DFT results

Crystal	Space group	Case	Functional	Result
Ta3S	Pm-3n	-	DFT-PBEsol	D(E) averaged from about 0.4 eV below to about 0.4 eV above EF 0.499 states/eV per atom; Γ-point frequency of the computational cell's topmost phonon branch 265.6 1/cm
AlGaGe2Ta8	P422, no. 89	-2.4% biaxial strain in the (001) plane	DFT-PBEsol	D(E) averaged from about 0.4 eV below to about 0.4 eV above EF 0.559 states/eV per atom; energy relative to the unstrained structure 21.04 meV atom⁻¹; average in-plane stress (tensile positive) -8.694 GPa